First-principles data

Compound  Space group  Theory  Density of states within about 0.2 eV of the Fermi level [states/eV per atom]
Nb3Mo2Cu  P4/mmm  r2SCAN+SOC  0.846